[r²SCAN] orthorhombic Ga2CuGd [Cmcm]: E_form = -0.53 eV per atom
[the study of doping limits (r2SCAN, against HSE06's band edges)] monoclinic Cd2MgTe3 [Cc]: n-type Fermi-level limit below EC = -0.14 eV, p-type doping limit relative to the valence band maximum = 0.03 eV
[r2SCAN+rVV10] orthorhombic Bi4Cs3 [Immm]: total magnetic moment per atom = 0.00 μ_B/atom
[r²SCAN] orthorhombic AlBe2O2N [Cmc21]: hole polaron level above the VBM = 1.94 eV, energy gain upon hole self-trapping = 0.738 eV